At the HSE06 level, a zinc dopant on a gallium site (ZnGa) (site 1 of 2) in Sr2AgGa3 (Fmmm, no. 69) (1 in 18) shows a substitution energy E_sub of 0.47 eV.
According to r2SCAN, Re substituting for Ge in Mn2CoGe (F-43m) (1 in 8) (remark: doubtful) has a substitution energy E_sub of -0.44 eV.
According to PBEsol, Mg2Sc2Pt3 (R-3m) (remark: without LO-TO splitting) has a highest Γ-point phonon frequency of 303 cm^-1.
According to r2SCAN, a tantalum dopant on a titanium site (TaTi) (site 2 of 2) in Ti4SnC2P (P-6m2, no. 187) (1 in 16) has a near-Fermi-level density of states (DOS, window half-width ≈ 0.4 eV) of 0.344 states/eV per atom.
According to PBEsol, a neutral vacant iron site (VFe) in YFe2BSi (I4mm, no. 107) (25-atom cell) (remark: doubtful: it relaxed to a cell whose proportions differ from the given one's by over 8%) has a near-Fermi-level density of states (DOS, window half-width ≈ 0.4 eV) of 0.867 states/eV per atom, a spin polarization ratio near the Fermi energy of -16.84 %, a total spin magnetic moment of the cell of 3.136 μ_B and a maximum local spin moment of 0.661 μ_B.
According to HSE06, Zr4CoPt(100) (I422, no. 97) (6.5 Å film) has a near-Fermi-level density of states (DOS, window half-width ≈ 0.2 eV) of 0.846 states/eV per atom.
At the TASK level, a (010) thin film of Cu2SiS3 (about 11 Å thick (on the ordered crystal's own axes), with Se for the outermost S) shows a conduction band minimum below the vacuum level of 3.61 eV.
At the SOGGA level, BiAlO3 (Pcca) (remark: doubtful: it includes the strain energy of another functional's geometry) shows an enthalpy of formation of -2.11 eV atom⁻¹.
According to HSE06, Ba2AuCu(11-20) (R3m, no. 160) (6.8 Å film) has a workfunction of 2.58 eV.
At the PBEsol+DMFT level, NiSbTe (P213, no. 198) shows a highest long-lived on-site d-electron moment in the paramagnetic (PM) phase of 0.088 μ_B, a maximum short-time (τ = 0) d-shell moment of 0.995 μ_B and an effective mass enhancement of 1.215.
At the PBEsol level, an antimony dopant on a selenium site (SbSe) (site 2 of 2) in Pb2SSe (Pmmm, no. 47) (1 in 6) shows a substitution energy E_sub of 1.84 eV.
According to HSE06, CoCu5Al4 (C2/m, no. 12) (remark: doubtful: it includes the strain energy of another functional's geometry) has an enthalpy of formation of -0.18 eV atom⁻¹.